DFT results

gaseous Ta(NEtMe)2⁻, triplet, anion of: bis(ethylmethylamido)tantalum by r2SCAN-D4//ωB97X-D3(BJ) (remark: the singlet is spin-contaminated, so the true gap is probably about twice this; a ground state's spin is unsure) => E(singlet) − E(triplet) -0.02 eV
gaseous Rh(OH)2⁻, triplet, anion of: dihydroxorhodium by B2GP-PLYP-D3(BJ)//ωB97X-D3(BJ) (remark: the singlet is spin-contaminated, so the true gap is probably about twice this) => E(singlet) − E(triplet) 0.41 eV
gaseous PbH⁻, triplet, anion of: lead monohydride by B2GP-PLYP-D3(BJ)//ωB97X-D3(BJ) (remark: the singlet is spin-contaminated, so the true gap is probably about twice this) => E(singlet) − E(triplet) 0.21 eV
gaseous SnEt⁻, triplet, anion of: ethyltin by PBE0-D3(BJ)//ωB97X-D3(BJ) (remark: the singlet is spin-contaminated, so the true gap is probably about twice this) => E(singlet) − E(triplet) 0.21 eV
gaseous MoO2Me⁻, triplet, anion of: methyldioxomolybdenum by PBE0-D3(BJ)//ωB97X-D3(BJ) (remark: the singlet is spin-contaminated, so the true gap may differ much; a ground state's spin is unsure) => E(singlet) − E(triplet) 0.17 eV
gaseous TiBr⁻, triplet, anion of: titanium monobromide by ωB97M-V//ωB97X-D3(BJ) (remark: the singlet is spin-contaminated, so the true gap is probably about twice this) => E(singlet) − E(triplet) 0.44 eV
gaseous TaF(OH)⁺, triplet, cation of: fluoro(hydroxo)tantalum by r2SCAN-D4//ωB97X-D3(BJ) (remark: the singlet is spin-contaminated, so the true gap is probably about twice this) => E(singlet) − E(triplet) 0.13 eV
gaseous IrH2⁺, triplet, cation of: iridium dihydride by B2GP-PLYP-D3(BJ)//ωB97X-D3(BJ) (remark: the singlet is spin-contaminated, so the true gap is probably about twice this) => E(singlet) − E(triplet) 0.30 eV
gaseous WCl3(OH), name: trichloro(hydroxo)tungsten by B2GP-PLYP-D3(BJ)//ωB97X-D3(BJ) (remark: the singlet is spin-contaminated, so the true gap is probably about twice this) => E(singlet) − E(triplet) 0.32 eV
gaseous MoCl5⁻, triplet, anion of: molybdenum pentachloride by PBE0-D3(BJ)//ωB97X-D3(BJ) (remark: the singlet is spin-contaminated, so the true gap is probably about twice this) => E(singlet) − E(triplet) 0.36 eV
gaseous Ni(OH)(Me-amd), name: (N,N'-dimethylacetamidinato)(hydroxo)nickel by B2GP-PLYP-D3(BJ)//ωB97X-D3(BJ) (remark: the singlet is spin-contaminated, so the true gap may differ much) => E(singlet) − E(triplet) 0.53 eV
gaseous RhO(OH)2⁺, triplet, cation of: dihydroxooxorhodium by r2SCAN-D4//ωB97X-D3(BJ) (remark: the singlet is spin-contaminated, so the true gap is probably about twice this; a ground state's spin is unsure) => E(singlet) − E(triplet) 0.02 eV
gaseous Ir(O2CH), name: (formato)iridium by PBE0-D3(BJ)//ωB97X-D3(BJ) (remark: the singlet is spin-contaminated, so the true gap may differ much; a ground state's spin is unsure) => E(singlet) − E(triplet) 0.10 eV
gaseous RuH2F2, name: difluorodihydridoruthenium by B2GP-PLYP-D3(BJ)//ωB97X-D3(BJ) (remark: the singlet is spin-contaminated, so the true gap is probably about twice this) => E(singlet) − E(triplet) 0.43 eV
gaseous Ge(vinyl)⁻, triplet, anion of: vinylgermanium by ωB97M-V//ωB97X-D3(BJ) (remark: the singlet is spin-contaminated, so the true gap is probably about twice this) => E(singlet) − E(triplet) 0.20 eV
gaseous TiHF2⁻, triplet, anion of: difluorohydridotitanium by ωB97M-V//ωB97X-D3(BJ) (remark: the singlet is spin-contaminated, so the true gap may differ much) => E(singlet) − E(triplet) 0.17 eV
gaseous TaS⁻, triplet, anion of: tantalum monosulfide by PBE0-D3(BJ)//ωB97X-D3(BJ) (remark: the singlet is spin-contaminated, so the true gap is probably about twice this) => E(singlet) − E(triplet) 0.36 eV
gaseous Nb(NMe2)3, name: tris(dimethylamido)niobium by ωB97M-V//ωB97X-D3(BJ) => E(singlet) − E(triplet) 0.15 eV
gaseous MoO(NMe2)⁻, triplet, anion of: (dimethylamido)oxomolybdenum by PBE0-D3(BJ)//ωB97X-D3(BJ) (remark: the singlet is spin-contaminated, so the true gap is probably about twice this) => E(singlet) − E(triplet) 0.27 eV
gaseous WCpH2⁺, triplet, cation of: (cyclopentadienyl)dihydridotungsten by ωB97M-V//ωB97X-D3(BJ) (remark: the singlet is spin-contaminated, so the true gap is probably about twice this) => E(singlet) − E(triplet) 0.30 eV
gaseous AgS⁺, triplet, cation of: silver monosulfide by PBE0-D3(BJ)//ωB97X-D3(BJ) (remark: the singlet is spin-contaminated, so the true gap is probably about twice this) => E(singlet) − E(triplet) 0.40 eV
gaseous MoOClI, name: chloroiodooxomolybdenum by B2GP-PLYP-D3(BJ)//ωB97X-D3(BJ) (remark: the singlet is spin-contaminated, so the true gap is probably about twice this) => E(singlet) − E(triplet) 0.26 eV
gaseous Ta(NtBu)⁻, triplet, anion of: (tert-butylimido)tantalum by B2GP-PLYP-D3(BJ)//ωB97X-D3(BJ) (remark: the singlet is spin-contaminated, so the true gap is probably about twice this; spin-contaminated) => E(singlet) − E(triplet) 0.20 eV
gaseous MoCl3(OtBu), name: (tert-butoxo)trichloromolybdenum by PBE0-D3(BJ)//ωB97X-D3(BJ) (remark: the singlet is spin-contaminated, so the true gap is probably about twice this) => E(singlet) − E(triplet) 0.35 eV
gaseous B(SiH3)2⁻, triplet, anion of: bis(silyl)boron by B2GP-PLYP-D3(BJ)//ωB97X-D3(BJ) (remark: the singlet is spin-contaminated, so the true gap is probably about twice this) => E(singlet) − E(triplet) 0.24 eV
gaseous Zr(OMe)⁻, triplet, anion of: methoxozirconium by B2GP-PLYP-D3(BJ)//ωB97X-D3(BJ) (remark: the singlet is spin-contaminated, so the true gap is probably about twice this; spin-contaminated) => E(singlet) − E(triplet) 0.22 eV
gaseous Nb(NtBu)⁻, triplet, anion of: (tert-butylimido)niobium by PBE0-D3(BJ)//ωB97X-D3(BJ) (remark: the singlet is spin-contaminated, so the true gap is probably about twice this) => E(singlet) − E(triplet) 0.37 eV
gaseous Ti(NMe2)⁻, triplet, anion of: (dimethylamido)titanium by PBE0-D3(BJ)//ωB97X-D3(BJ) (remark: the singlet is spin-contaminated, so the true gap is probably about twice this) => E(singlet) − E(triplet) 0.42 eV
gaseous OsH3⁺, triplet, cation of: osmium trihydride by ωB97M-V//ωB97X-D3(BJ) (remark: the singlet is spin-contaminated, so the true gap is probably about twice this) => E(singlet) − E(triplet) 0.32 eV
gaseous AuF2⁺, triplet, cation of: gold difluoride by ωB97M-V//ωB97X-D3(BJ) (remark: the singlet is spin-contaminated, so the true gap is probably about twice this) => E(singlet) − E(triplet) 0.14 eV
gaseous Mo(OH)4, name: tetrahydroxomolybdenum by r2SCAN-D4//ωB97X-D3(BJ) (remark: the singlet is spin-contaminated, so the true gap may differ much) => E(singlet) − E(triplet) 0.34 eV
gaseous ReS2⁻, triplet, anion of: rhenium disulfide by PBE0-D3(BJ)//ωB97X-D3(BJ) (remark: the singlet is spin-contaminated, so the true gap is probably about twice this) => E(singlet) − E(triplet) 0.28 eV